DFT results

PBE predicts that Ta3Ru5B2 (P4/mbm) (-3.6% uniaxial strain along [110], other dimensions held) has a calculated energy band gap of 0.00 eV.